{"formula": "trigonal MnS2O6F2", "sg": "P-3, No. 147", "case": "neutral missing S atom, 33-atom cell, from the pure elements", "xc": "optPBE-vdW", "remark": "doubtful: it includes the strain energy of another functional's geometry", "E_form [eV]": 7.77}
{"formula": "rhombohedral PtAgF6", "sg": "R-3, No. 148", "case": "neutral Ag antisite on the Pt site, 32-atom cell, from the pure elements", "xc": "PBEsol", "E_form [eV]": 1.71}